Computed values

4H-SiC (P63mc), Si on C's site next to interstitial O by DFT-HSE06 → metastable (-1/-2) thermodynamic transition level above the valence band edge 2.37 eV, metastable (-1/-2) thermodynamic transition level below the conduction band edge 0.77 eV
C$_{2}$H$_{5}$CuO$_{4}$P (P2$_{1}$/c) by r2SCAN+rVV10 → E$_{exfol}$ 13.2 meV/Å^2, per-atom exfoliation energy 14 meV/atom, ionization potential (IP) of the isolated layer 5.74 eV, monolayer electron affinity χ 3.84 eV
CdSbS$_{2}$Cl (Pnma), Te$_{\mathrm{Sb}}$, at the allowed chemical potentials that minimize its formation energy by r2SCAN with HSE06 band edges → formation energy E$_{f}$ of the defect with charge +1 for a Fermi level at the top of the valence band -0.69 eV, formation energy E$_{f}$ of the defect with charge 0 for a Fermi level at the top of the valence band 0.88 eV, formation energy E$_{f}$ of the defect with charge -1 for a Fermi level at the top of the valence band 2.46 eV
CaCu2O4 (I41/a), O migration by the vacancy mechanism, charge: -2, path: the easiest by r2SCAN on a learned potential's paths → activation energy for migration 1.36 eV
ordered Cd$_{0.2}$Zn$_{0.8}$Se (I-4m2), In$_{\mathrm{Cd}}$, at the allowed chemical potentials that minimize its formation energy by r2SCAN with HSE06 band edges → formation energy (E$_{F}$ = E$_{g}$/2) -0.12 eV
cubic Dy$_{2}$O$_{3}$, H$_{\mathrm{O}}$, at the allowed chemical potentials that minimize its formation energy by r2SCAN with HSE06 band edges → formation energy E$_{f}$ of the defect with charge +1 for a Fermi level at the top of the valence band -3.94 eV, formation energy E$_{f}$ of the defect with charge -1 for a Fermi level at the top of the valence band 5.79 eV
La2NiRuO6 (P21/c), (111) surface, ending in 4 O over O by DFT-r2SCAN → γ$_{surf}$ 1.31 J/m2
pyrochlore Tm$_{2}$Ti$_{2}$O$_{7}$, Mn$_{\mathrm{Ti}}$ by r2SCAN with HSE06 band edges (remark: further charges may be stable; Its formation energy is below zero at every Fermi level, so either the crystal takes up this defect in bulk, or a competing phase that would limit it isn't listed) → zero-phonon line energy E$_{ZPL}$ for capture of a hole by the defect with charge -1 3.04 eV, reorganization energy for hole capture by the q = -1 defect 1.00 eV, average phonon energy for hole capture in charge state -1 73 meV, lower limit on the Huang–Rhys factor for hole capture by a center of charge -1 13.7, ΔE$_{b}$ (classical, nonradiative hole capture, q = -1) 1.04 eV, PL peak position for radiative hole capture by the -1 charge state 2.04 eV
YOF, neutral V$_{\mathrm{O}}$, rhombohedral, neutral charge state by RPA+ on HSE06's orbitals (remark: this method missed its lab check) → formation energy referenced to half an isolated O$_{2}$ molecule 7.32 eV
Ca2Ge (Pnma) by r2SCAN with HSE06 band edges → p-type pinning energy E$_{pin}$(p) − E$_{VBM}$ -0.69 eV, n-type doping limit below the CBM -0.51 eV
θ-Al$_{2}$O$_{3}$ (C2/m), N$_{\mathrm{O}}$–H$_{\mathrm{i}}$ center by DFT-r2SCAN → (+2/0) thermodynamic transition level above the valence band edge -0.16 eV, (0/-2) thermodynamic transition level above the valence band edge 4.95 eV
CaAl2O(BO3)2 (R-3c), Eu on Ca's site by r2SCAN with HSE06 band edges → (+1/0) thermodynamic transition level above the valence band edge 2.81 eV, (+1/0) thermodynamic transition level below the conduction band edge 3.78 eV
sinoite (Si$_{2}$ON$_{2}$), neutral V$_{\mathrm{Si}}$, in the silicon-rich limit by DFT-r2SCAN → defect formation energy 12.36 eV
TaTe$_{2}$ (C2/m) by r2SCAN+rVV10 → ionization potential (IP) of the isolated layer 4.73 eV, monolayer electron affinity χ 4.51 eV, vertical distance between the top and bottom atoms of a layer 3.35 Å, interlayer spacing in the crystal 6.87 Å, shortest interatomic distance between layers 4.06 Å
Cu$_{4}$TiTe$_{4}$ (112) surface (I-42m), Ti-terminated, with 4 Te beneath, from the bulk band edges by DFT-r2SCAN → ionization energy 4.24 eV
BiInTaO$_{6}$ (001) surface (P4$_{2}$nm), BiO$_{2}$-terminated, with TaO$_{2}$ beneath and, on the other side, In-terminated, with 2 O beneath by DFT-r2SCAN → average surface energy 0.70 J/m2, average tensile surface stress (τ$_{11}$ + τ$_{22}$)/2 0.8 N/m
Ba$_{2}$GaNbO$_{6}$ (Fm-3m), O$_{\mathrm{i}}$ by r2SCAN with HSE06 band edges (remark: further charges may be stable) → zero-phonon line energy E$_{ZPL}$ for capture of a hole by the defect with charge -2 3.27 eV, reorganization energy for hole capture by the q = -2 defect 1.21 eV, average phonon energy for hole capture in charge state -2 54 meV, lower limit on the Huang–Rhys factor for hole capture by a center of charge -2 22.6, ΔE$_{b}$ (classical, nonradiative hole capture, q = -2) 0.88 eV, PL peak position for radiative hole capture by the -2 charge state 2.06 eV
ordered AgGaSe$_{1.5}$S$_{0.5}$ (20-1) surface (C2), Ag-terminated, with S beneath, from the bulk band edges by DFT-r2SCAN → conduction band minimum below the vacuum level 4.53 eV
Pd$_{5}$CdP (101) surface (P4/mmm), Pd-terminated, with Pd and Pd beneath by DFT-r2SCAN → workfunction 4.47 eV
YP$_{5}$O$_{14}$ (C2/c), neutral V$_{\mathrm{O}}$, at (0.15, 0.45, 0.82), Wyckoff 8f, μ_O at the O-rich limit by DFT-r2SCAN → unrelaxed E$_{form}$ 4.23 eV, total moment difference (final − initial) 0.0 Bohr magnetons
C7H3NO4Pb (P21/c), (100) surface, ending in half a plane of H over H, from the bulk band edges by DFT-HSE06 → conduction band minimum below the vacuum level 1.94 eV
beta-Ga$_{2}$O$_{3}$, S$_{\mathrm{O}}$–Li$_{\mathrm{i}}$ center by PBE0 → (+3/+1) thermodynamic transition level above the valence band edge 1.69 eV
Bi$_{2}$Te$_{2.267}$Se$_{0.733}$ (R-3m), random solid solution by r2SCAN+rVV10 → ΔH$_{mix}$ 8.6 meV/atom, mixing enthalpy interaction parameter 0.077 eV per shared site, volumetric mass density 7.55 g/cm3, relative excess volume V^E/V$_{Vegard}$ 0.4 %
pseudowollastonite-type BaGeO$_{3}$ (C2/c), Sb$_{\mathrm{Ge}}$, frac. coords [0.12, 0.46, 0.25], Wyckoff symbol 8f by DD-RSH-CAM → (+1/0) thermodynamic transition level above the valence band edge 5.07 eV, (+1/0) thermodynamic transition level below the conduction band edge 2.67 eV, (0/-1) thermodynamic transition level above the valence band edge 5.24 eV, (0/-1) thermodynamic transition level below the conduction band edge 2.51 eV
Sr$_{5}$As$_{2}$OS (110) surface (P4/mmm), terminated by half a plane of Sr, with Sr$_{3}$As$_{2}$OS beneath by r2SCAN+rVV10 → calculated electronic band gap of the surface 1.19 eV
NaAu(IO$_{3}$)$_{4}$ (P1), Na$_{\mathrm{Au}}$, in equilibrium with the host's decomposition products by r2SCAN with HSE06 band edges (remark: further charges may be stable) → formation energy (E$_{F}$ = E$_{g}$/2) 1.51 eV
SrCa$_{2}$BiN (P4/mmm), O$_{\mathrm{Bi}}$ by r2SCAN+rVV10 with HSE06 band edges → number of singly occupied orbitals in the +1 charge state 0.00, number of singly occupied orbitals in the 0 charge state 1
Pu$_{2}$C$_{3}$ (100) surface (I-43d), terminated by 4 C, with Pu$_{2}$C beneath and, on the other side, Pu$_{2}$C-terminated, with Pu$_{2}$C beneath by DFT-r2SCAN → average surface energy 1.48 J/m2, average tensile surface stress (τ$_{11}$ + τ$_{22}$)/2 0.4 N/m
ordered MgGe$_{0.5}$Si$_{0.5}$N$_{2}$ (Pmn2$_{1}$), V$_{\mathrm{Mg}}$ by r2SCAN with HSE06 band edges → (-1/-2) thermodynamic transition level above the valence band edge 2.08 eV, (-1/-2) thermodynamic transition level below the conduction band edge 1.88 eV
HgGa$_{4}$As$_{4}$Se (R3m), Ga–Hg exchange defect, charge: 0 by r2SCAN+rVV10 → swap energy ΔE$_{swap}$ for two nearby atoms 0.19 eV
monoclinic CaGa$_{2}$O$_{4}$ (100) surface, terminated by half a plane of Ca, with O beneath by DFT-r2SCAN → γ$_{surf}$ 1.23 J/m2
Lu$_{6}$Ge$_{4}$O$_{17}$ (P2/c), self-localized electron by DFT-r2SCAN → self-trapping energy 0.51 eV, E$_{c}$ − E$_{t}$ 2.86 eV, structural distortion energy ΔE$_{dist}$ 2.35 eV